Calculated properties

NbPd$_4$ (space group I4/m, #87), -1.5% (001) biaxial strain | DFT-PBEsol | mean atomic volume: 14.8 Å³ per atom
MgRh$_2$NiC (space group P4/mmm, #123), -2.4% (110) biaxial strain | DFT-r2SCAN (remark: without LO-TO splitting) | maximum zone-center phonon frequency (no LO-TO splitting): 638 cm⁻¹
thortveitite-type In$_2$Ge$_2$O$_7$, +1.5% (001) biaxial strain | DFT-r2SCAN | frequency of the lowest Γ-point optical mode (negative values denote imaginary frequencies): 36.94 cm⁻¹ | mean electronic dielectric constant ε$_∞$: 3.612 | directionally averaged long-wavelength refractive index: 1.900
Ti2WNi (space group P4/mmm) | DFT-PBEsol | frequency of the lowest Γ-point optical mode (negative values denote imaginary frequencies): 149.3 cm⁻¹
NiCuAl$_2$ (space group Fm$\bar{3}$m, #225) | EAM (force field) | mean atomic volume: 13.7 Å³ per atom
ZrPtAl (space group P$\bar{6}$2m, #189) | WC | electronic DOS in a window of about ±0.2 eV centered on the Fermi energy: 0.444 states/eV per atom
Ca$_2$SnGeSe$_4$ (space group P2/m, #10), -1.5% (001) biaxial strain | DFT (LDA) | mean atomic volume: 24.0 Å³ per atom
Ga$_2$NAs (space group P$\bar{4}$m2, #115) | SevenNet-l3i5+D3(BJ) (machine-learned potential) (remark: doubtful: it relaxed to a cell whose proportions differ from the given one's by over 8%; without LO-TO splitting) | maximum zone-center phonon frequency (no LO-TO splitting): 432 cm⁻¹
VW (space group Fd-3m), +1.5% biaxial strain in the (111) plane | PET-OMat-S (machine-learned potential) | mean atomic volume: 15.0 Å³ per atom
PtAl$_4$ (space group I4/mmm, #139) | DFT (LDA) | ΔE$_f$: -0.39 eV per atom
H3SBr (space group R3m) | DD-r2SCANH | calculated band gap: 6.85 eV
Hf3ZrSi2 (space group Fmm2) | DFT-PBEsol | electronic DOS in a window of about ±0.4 eV centered on the Fermi energy: 0.482 states/eV per atom | maximum zone-centre phonon frequency ω$_{max}$ of the modelled cell: 350.8 cm⁻¹ | Hf$_2$Si–Zr$_2$Si mixing energy (I4/mcm endmembers as reference): 1.758 meV/atom
InGe2 (space group C2/m) | DFT-PBEsol | mean atomic volume: 20.8 Å³ per atom
GaP2 (space group Pa-3) | DFT-r2SCAN (remark: doubtful) | electronic DOS in a window of about ±0.4 eV centered on the Fermi energy: 0.402 states/eV per atom
VRuIrGa (space group F-43m), at 1.5 GPa | DFT-HSE06 | magnetic moment per atom: 0.25 μB/atom
ScGaAlN$_3$ (space group P3m1, #156) | DFT-PBEsol | ΔE$_f$: -1.16 eV per atom
CsBrF$_2$ (space group R$\bar{3}$m, #166), -1.5% (0001) biaxial strain | DFT-r2SCAN | perpendicular strain ε$_⊥$ along the (0001) normal: 1.047 %
CdAlSbTe (space group Cm, #8) | DFT-HSE06 | unit-cell parameter a: 7.728 angstrom | b-axis length: 4.462 angstrom | lattice constant c: 7.854 angstrom | volumetric mass density: 5.048 g/cm3 | mean NN distance: 2.700 angstrom | avg. distance from Al to its 4 NNs: 2.688 angstrom
LiAgPb$_2$I$_6$ (space group R3, #146), at p = 6 GPa | DFT-HSE06 | mean atomic volume: 31.5 Å³ per atom
Ti$_2$AlC MAX phase (space group P6$_3$/mmc, #194) | BEEF-vdW | mean atomic volume: 13.9 Å³ per atom
ZnGa$_2$SnAs$_4$ (space group I$\bar{4}$2m, #121) | DFT-PBEsol | elastic constant C$_{44}$: 47.93 GPa | polycrystalline Poisson's ratio ν (Hill average): 0.259 | longitudinal sound velocity v$_l$ (polycrystalline): 4.587 km s⁻¹ | shear sound speed (polycrystalline): 2.617 km s⁻¹ | Θ$_D$ (elastic): 301.0 K
TiTa$_4$Mo (space group C2/m, #12), +0.75% axial strain in the [100] direction | DFT-r2SCAN | frequency of the lowest Γ-point optical mode (negative values denote imaginary frequencies): 102.1 cm⁻¹
SrAg$_2$Au$_2$ (space group I4/mmm, #139) | MS-PBEl (remark: doubtful: it includes the strain energy of another functional's geometry) | ΔE$_f$: -0.38 eV per atom
MgCu$_2$SiSTe$_3$ (space group Cm, #8) | mBEEF | calculated minimum direct band gap: 1.308 eV